DFT results

compound, symmetry, system, method, remark, conduction-band effective mass [mₑ]
Li8ZrO6, R-3, -, DFT (PBEsol), doubtful, 1.81
LiBiHf2O6, #225, -, DFT-LDA, doubtful, 0.25
MgZnS10, #12, -, PBE+D3(BJ), doubtful, 1.55
Al4N3F3, #5, "(001) biaxial strain, ε = -2%", DFT (r2SCAN), -, 0.40
PbAl2HfO6, #123, -, DFT (r2SCAN), -, 0.56
HfGeSi2O8, #6, "(010) biaxial strain, ε = -1.5%", DFT (PBEsol), -, 0.59
Mg3Al2O6, #160, "(0001) biaxial strain, ε∥ = +1.6%, ε⊥ = 0", PBE+D3, -, 0.34
AlB5N6, #38, at a pressure of 1.5 GPa, GFN1-xTB (tight binding), -, 0.88